Simulation summary

Crystal & Symmetry & Case & Theory & Remark & Result & measured \\
\hline
Ta4WAs5 & I4_1, tetragonal & - & r2SCAN+rVV10 & - & density 12.57 g/cm³; energy above competing phases 61 meV/atom; cohesive energy 6.18 eV/atom; states at Fermi level 0.40 per eV per atom & - \\
WMoSe2S2 & P-6m2 & carriers: holes & PBEsol, with HSE06's band energies & - & acoustic phonons' share of the holes' resistance, to the nearest 5% 40 %; holes' density-of-states mass on HSE06's bands 0.90 mₑ & - \\
Ti2MoC2N & P6_3/mmc, hexagonal & spin-orbit: if heavy & linear response in r2SCAN & - & electron-phonon coupling λ 0.93 & - \\
Os2TiAl & P4/mmm, tetragonal & (101) facet & r2SCAN & - & surface energy 3.10 J/m2 & - \\
LaZnGa2AlP4O & P6_3mc, hexagonal & temperature: 300 & HSE06 & - & lattice thermal conductivity in its best direction at 300 K by the Boltzmann equation in HSE06 15.65 W/(m K); mean lattice thermal conductivity with one isotope of each element at 300 K by the Boltzmann equation in HSE06 13.62 W/(m K); share of the heat-carrying phonons' scattering that is by four-phonon collisions at 300 K by the Boltzmann equation in HSE06 5.3 %; free path beyond which half of the heat is carried at 300 K by the Boltzmann equation in HSE06 111.8 nm; lattice thermal conductivity along a at 300 K by the Boltzmann equation in HSE06 15.65 W/(m K); lattice thermal conductivity along b at 300 K by the Boltzmann equation in HSE06 15.65 W/(m K) & - \\
CaTa3O6 & Immm & - & r2SCAN & - & least plasma energy over polarisations 1.08 eV; ratio of the second-greatest to the greatest of the three principal plasma energies 0.60; share of sunlight that a flat surface absorbs 70 %; transmittance of daylight through a film 200 nm thick 3 %; plasmonic quality −ε1/ε2 at 555 nm 0.00; reflectance at 555 nm 18 % & - \\
AgCu3O2 & Ibam, orthorhombic & temperature: 900, bands: hse06, carriers: electrons, doping: 19 & phonons at Γ and the response to a field (r2SCAN+U) & - & static permittivity, as AMSET was given it 7.9; polar phonon's effective energy 22 meV & - \\
NaMoO2 & P63/mmc & temperature: 300 & Boltzmann equation in r2SCAN+U & - & mean width of the phonons, as a share of their frequency, in r2SCAN+U at 300 K 1.4 %; share of the lattice thermal conductivity that is tunnelling between modes at 300 K by the Boltzmann equation in r2SCAN+U 2.10 % & - \\
Ba2AsF & R-3m, rhombohedral & - & r2SCAN & - & shear modulus 13 GPa; Young's modulus 34 GPa & - \\
KSbSe2 & C2/c, monoclinic & - & r2SCAN & - & bulk modulus 16 GPa & - \\
Ag2HgSiTeS3 & Cm, monoclinic & - & full matrix elements in PBEsol, on HSE06's bands & - & electron mobility from full matrix elements 310 cm²/(V s) & - \\
MgNi2Sn & Fm-3m, cubic & - & r2SCAN & - & energy of formation -0.23 eV/atom & - \\
rhombohedral KNbO3 & R3m & - & r2SCAN, of the electrons alone, at long wavelengths & - & birefringence 0.097; refractive index 2.209 & KNbO3 (Amm2): refractive index 2.3; KNbO3 (orthorhombic, Amm2): size of the birefringence 0.1789 (single crystal, at 532 nm) \\
Tm3S4 & Pmmm, orthorhombic & - & r2SCAN+rVV10 & 4f moments left out & net moment 0.00 μB/atom & - \\
Cu2MgGeTe4 & I-42m, tetragonal & temperature: 900, bands: hse06, carriers: holes, doping: 19 & AMSET without the carriers' screening of phonons (r2SCAN's bands fitted to HSE06's, with spin-orbit coupling) & - & mobility of holes at 900 K by AMSET 79 cm²/(V s); mobility of holes at 900 K by AMSET along the second-best axis 76 cm²/(V s); share of polar phonons in the pure crystal's scattering of holes at 900 K 83 %; rate at which polar phonons scatter holes in the pure crystal at 900 K 33.6 per ps; mobility with 10¹⁹ holes per cm³ at 900 K by AMSET 62 cm²/(V s); conductivity with 10¹⁹ holes per cm³ at 900 K by AMSET 99 S/cm & - \\
Li3Sc4Ni4Zn3Sb7 & Imm2, orthorhombic & gap: HSE06, wavelength: 193, thickness: 500 & an independent-particle absorption spectrum (r2SCAN, shifted to HSE06's gap) & - & calculated height of the onset of absorption above the band gap 0.56 eV; refractive index at 193 nm 1.29; birefringence at 193 nm 0.251 & - \\